DFT results

## thorium nitride iodide (P4/nmm), Te at the I position
r²SCAN+rVV10 with HSE06 band edges results
emission linewidth at 300 K for electron capture by the 0 charge state: 0.38 eV

## Egyptian blue (calcium copper silicate), (102) slab, O termination above O and Cu
r²SCAN results
energy of occupied surface states above the valence band maximum: 0.13 eV
empty surface state depth below E_C: 0.73 eV
tensile surface stress τ averaged over in-plane directions: -0.5 N/m